## Ta2Cr in No. 129
DFT-HSE06 results
energy of formation: 0.42 eV/atom

## NbPt2 in Fd-3m
SG4 results
bulk modulus: 272 GPa